DFT results

compound; space group; case; theory; remark; result
BaCaCu4Si4N2; Cmmm; -; DFT (PBEsol); doubtful: the cell and its end members may not have kept one structure; energy of mixing from CaCu2Si2N and BaCu2Si2N in the I4/mmm structure 17.82 meV/atom
Pd2In3; P-3m1; -1.6% biaxial strain in the (0001) plane; PET-OMat-S (machine-learned potential); -; volume 20.4 Å³ per atom
Ca2CuO2Cl; R-3m; -; PET-OMAD-S+D3(BJ) (machine-learned potential); -; "elastic constant C44 28.68 GPa; Poisson's ratio (Hill average) 0.306; longitudinal speed of sound in a polycrystal 5.704 km/s; transverse speed of sound in a polycrystal 3.014 km/s; elastic Debye temperature 389.4 K"
Ba2Rh; Fm-3m; on the lattice of Sr2Rh; optB88-vdW; -; "density of states within about 0.2 eV of the Fermi level 0.650 states/eV per atom; mean Fermi velocity 5.271 10⁵ m/s"